Calculated properties

Crystal	Space group	experimental value	Functional	Remark	Formation enthalpy [eV atom⁻¹]
FePt2	P63/mmc	-	DFT-HSE06	doubtful: it includes the strain energy of another functional's geometry	-0.44
YTaGe	P4/nmm	-	vdW-DF3-opt1	doubtful: it includes the strain energy of another functional's geometry	-0.64
Nb3B4	Immm	-	DFT-PBEsol	-	-0.85
BaEuCu2Ga4	Amm2	-	DFT-r2SCAN	-	-0.41
Y4HfN5	I4/m	-	DFT-HSE06	doubtful: it includes the strain energy of another functional's geometry	-1.85
Te4Bi3AsCl4	Cm	-	rVV10	-	-0.62
Sn2Pb3HgSe6	C2/m	-	BEEF-vdW	doubtful: it includes the strain energy of another functional's geometry	-0.42
VZn3Pt5	Imm2	-	DFT-HSE06	doubtful: the cells may be in different spin or electronic states, so their differences needn't come from the stated change	-0.51
LN-type zinc metastannate	-	-	DFT-PBEsol	-	-1.60
CsK2I2Br	Cmmm	-	PET-OMat-S (machine-learned potential)	-	-1.67
CaH4SeO6	C2/c	formation enthalpy -1709 kJ/mol, or -1.476 eV/atom (powder, 298 K, solution calorimetry)	AM05	doubtful: it includes the strain energy of another functional's geometry	-1.37
Sc5GeSe2S3	C2/m	-	DFT-r2SCAN	-	-1.92
CuSbSe	Pnma	-	r2SCAN+D3(BJ)	-	-0.13
Sr4Al5Ga	Amm2	-	DFT-HSE06	-	-0.27
Cd2Hg2ZnSe2S3	Cm	-	DFT-r2SCAN	-	-0.57
δ-Pd2Al3	-	-	DFT-HSE06	doubtful: it includes the strain energy of another functional's geometry	-0.93
Zr2VAuN	P4/mmm	-	DFT-HSE06	-	-0.98
LaCuO3	Ama2	-	DFT-HSE06	-	-2.04
Mg2HgZn2Se5	I-4m2	-	PBEsol+D3	doubtful: it includes the strain energy of another functional's geometry	-0.74
Au3Ag	P63/mmc	-	DFT-HSE06	doubtful: it includes the strain energy of another functional's geometry	-0.03
Hf5Se8	C2/m	-	MACE-MPA-0 (machine-learned potential)	-	-1.30
Li6Zn5Sn	Immm	-	AM05	doubtful: it relaxed to a cell whose proportions differ from the given one's by over 8%	-0.12
HfZrGa2	I41md	-	TM	doubtful: it includes the strain energy of another functional's geometry	-0.68
Pd4Bi4Te3Se	R3	-	DFT-r2SCAN	-	-0.36
SrYCuS3	P21/m	-	r2SCAN+D3(BJ)	doubtful: it includes the strain energy of another functional's geometry	-2.02
Rh4Pd3PtO8	R-3m	-	MACE-MPA-0 (machine-learned potential)	-	-0.62
MnSnSe4	P2/m	-	r2SCAN+rVV10	-	-0.53
Ni8Ga2Sb	C2/m	-	DFT-r2SCAN	-	-0.18
BiSb3Te6	Pm	-	DFT (LDA)	-	-0.13
RuCo5Ni	R3m	-	DFT-r2SCAN	-	0.09
ZrHf2Se5S	Cm	-	rev-vdW-DF2	-	-1.42
IrAsTe	P213	-	r2SCAN+rVV10	-	-0.51